{"formula": "GaMnSi", "sg": "I4/mmm", "case": "neutral interstitial oxygen (O_{i}), 30 atoms/cell", "xc": "r2SCAN+rVV10", "N(E) within ~0.4 eV of E_F [states/eV per atom]": 0.497}
{"formula": "GeMn2", "sg": "P6_3/mmc", "xc": "r²SCAN", "lattice constant a [Å]": 4.246, "c [Å]": 5.278}
{"formula": "AuBaScTe3", "sg": "Cmcm", "case": "selenium at the tellurium position (Se_{Te}) (3-fold site), on 1 of 18 sublattice sites", "xc": "r²SCAN", "lattice constant a [Å]": 4.383, "lattice constant b [Å]": 14.86, "c [Å]": 11.24, "average distance from the dopant site to its 3 nearest neighbors [Å]": 2.713, "per-atom volume change ΔV/V_0 [%]": -0.814}
{"formula": "HgZn3SeTe3", "sg": "P3m1", "case": "Sb substituting for Te (next to 1 Hg and 3 Zn), 1 in 12", "xc": "LDA", "remark": "doubtful: it includes the strain energy of another functional's geometry", "substitution energy [eV]": 0.96}
{"formula": "MoRu4Co", "sg": "P-6m2", "case": "(11-20) surface, 6.7 Å film", "xc": "HSE", "remark": "doubtful", "electron work function [eV]": 4.15}
{"formula": "C14 Laves phase BaMg2", "case": "neutral magnesium vacancy (V_{Mg}) (6-fold site), 36 atoms/cell", "xc": "HSEsol", "N(E) within ~0.4 eV of E_F [states/eV per atom]": 0.709}
{"formula": "BiNiTe", "sg": "Pmn2_1", "xc": "MACE-MPA-0 (machine-learned potential)", "bulk modulus B_0 [GPa]": 70}
{"formula": "LaPd4In2", "case": "(101) film, about 9 Å thick (on the ordered crystal's own axes), with Ga for the outermost In", "xc": "r²SCAN", "electron work function [eV]": 4.29}
{"formula": "SeSn2Te2", "sg": "R-3m", "xc": "r2SCAN+rVV10", "lattice constant a [Å]": 4.169, "c [Å]": 29.70, "theoretical density [g/cc]": 6.369, "⟨d_NN⟩ [Å]": 2.941, "average interlayer spacing [Å]": 9.899}
{"formula": "AsBGaSb", "sg": "Pmm2", "xc": "HSE", "N(E) within ~0.4 eV of E_F [states/eV per atom]": 0.022}
{"formula": "wolframite-type magnesium molybdate", "sg": "P2/c", "xc": "HSE", "remark": "doubtful", "directionally averaged hole effective mass (harmonic mean) [m0]": 2.296}
{"formula": "monoclinic zinc tungstate", "case": "rhenium at the tungsten position (Re_{W}), on 1 of 4 sublattice sites", "xc": "HSE", "lattice constant a [Å]": 4.697, "lattice constant b [Å]": 5.752, "c [Å]": 4.897, "average distance from the dopant site to its 6 nearest neighbors [Å]": 1.927, "per-atom volume change ΔV/V_0 [%]": -0.160}
{"formula": "Cl4Cs2Mg", "sg": "I4/mmm", "xc": "MACE-MPA-0+D3(BJ) (machine-learned potential)", "Voigt–Reuss–Hill shear modulus [GPa]": 9.46, "Young's modulus (Voigt–Reuss–Hill average) [GPa]": 24.81, "elastic stiffness constant C11 [GPa]": 40.17, "elastic stiffness constant C12 [GPa]": 13.10, "elastic stiffness constant C13 [GPa]": 12.71, "elastic stiffness constant C33 [GPa]": 40.56}
{"formula": "Ag5Cu4(10-10) slab", "sg": "P31m", "case": "film thickness 8.3 Å", "xc": "HSE", "theoretical bandgap [eV]": 0.00}
{"formula": "InPd4Sr", "sg": "F-43m", "case": "potassium at the strontium position (K_{Sr}), 12.5% K-doped", "xc": "BLYP", "N(E) within ~0.4 eV of E_F [states/eV per atom]": 0.449}
{"formula": "CuGaPt2", "sg": "I4/mmm", "xc": "PET-MAD-S 1.6 (machine-learned potential)", "Voigt–Reuss–Hill shear modulus [GPa]": 67.93, "Young's modulus (Voigt–Reuss–Hill average) [GPa]": 181.9, "elastic stiffness constant C11 [GPa]": 269.1, "elastic stiffness constant C12 [GPa]": 174.0, "elastic stiffness constant C13 [GPa]": 147.2, "elastic stiffness constant C33 [GPa]": 230.8}
{"formula": "Au3Ga4La2Mg", "sg": "P-4m2", "case": "neutral gallium vacancy (V_{Ga}) (site 2 of 3), 30 atoms/cell", "xc": "r²SCAN", "N(E) within ~0.4 eV of E_F [states/eV per atom]": 0.511}
{"formula": "AgAlSc4Zn2(10-10) slab", "sg": "R-3m", "case": "film thickness 6.8 Å", "xc": "GGA-PBEsol", "electron work function [eV]": 3.51}
{"formula": "cadmium silicon phosphide (CdSiP2)", "sg": "I-42d", "case": "palladium at the cadmium position (Pd_{Cd}), on 1 of 10 sublattice sites", "xc": "HSE", "theoretical largest eigenvalue gap in the neighborhood of the Fermi level [eV]": 1.007, "theoretical highest occupied to lowest unoccupied eigenvalue gap [eV]": 1.007, "lab value": "undoped CdSiP2 (chalcopyrite, I-42d): band gap 2.1 eV (300 K)"}
{"formula": "Al9NbTiW", "sg": "Cm", "case": "hafnium at the niobium position (Hf_{Nb}), on 1 of 5 sublattice sites", "xc": "GGA-PBEsol", "N(E) within ~0.4 eV of E_F [states/eV per atom]": 0.286}
{"formula": "AuLaS2", "sg": "R-3m", "xc": "N12-SX", "theoretical minimum direct band gap [eV]": 3.616}
{"formula": "Rb4KI5", "sg": "I4/mmm", "xc": "GGA-PBEsol", "remark": "without LO-TO splitting", "highest optical phonon frequency at Γ [cm-1]": 107}
{"formula": "hafnium disulfide (HfS2)", "sg": "R-3m", "xc": "HSE06+D3", "cell volume per atom [Å³/atom]": 23.2}
{"formula": "Ba7Bi2GaO2", "sg": "I4/mmm", "xc": "optPBE-vdW", "theoretical bandgap [eV]": 0.00}
{"formula": "beta-Y2Si2O7", "sg": "C2/m", "case": "Cr substituting for Si, 25% Cr", "xc": "HSE", "lattice constant a [Å]": 6.870, "lattice constant b [Å]": 9.039, "c [Å]": 4.803, "average distance from the dopant site to its 4 nearest neighbors [Å]": 1.751, "per-atom volume change ΔV/V_0 [%]": 2.003}
{"formula": "B2 ScZn(110) slab", "sg": "Pm-3m", "case": "film thickness 9.3 Å", "xc": "r²SCAN", "⟨d_NN⟩ [Å]": 2.863, "film thickness t from the outermost nuclear positions [Å]": 7.145, "minimum distance between any two atoms [Å]": 2.855}
{"formula": "MoS3SeTi", "sg": "R3m", "case": "neutral interstitial oxygen (O_{i}), 24 atoms/cell", "xc": "rev-vdW-DF2", "N(E) within ~0.4 eV of E_F [states/eV per atom]": 0.209}
{"formula": "ZrTiAg", "case": "(100) film, about 9 Å thick, with Hg for the outermost Ag", "xc": "r²SCAN", "N(E) within ~0.2 eV of E_F [states/eV per atom]": 0.878, "spin polarization around the Fermi energy [%]": 10.20, "largest on-site spin moment [μ_B]": 1.470}
{"formula": "CsHO(110) slab", "sg": "Pnma", "case": "film thickness 9.2 Å", "xc": "HISS", "electron affinity [eV]": 0.60}
{"formula": "O8TiV3", "sg": "Immm", "xc": "r²SCAN", "cell volume per atom [Å³/atom]": 10.0}
{"formula": "platinum disulfide (PtS2)", "sg": "Fd-3m", "case": "neutral sulfur antisite on the platinum site (S_{Pt}), 24 atoms/cell", "xc": "HSE", "average outward relaxation of the first-neighbor shell around the defect [Å]": 0.040, "max. displacement of host atoms [Å]": 0.061}
{"formula": "CoFe2Pt3", "sg": "P2/m", "xc": "EAM (force field)", "Voigt–Reuss–Hill shear modulus [GPa]": 59.86, "Young's modulus (Voigt–Reuss–Hill average) [GPa]": 164.7, "Poisson's ratio (Voigt–Reuss–Hill average)": 0.375, "v_L (polycrystal) [km/s]": 4.292, "speed of sound (shear waves, polycrystal) [km/s]": 1.917, "elastic-constant Debye temperature T_D [K]": 274.9}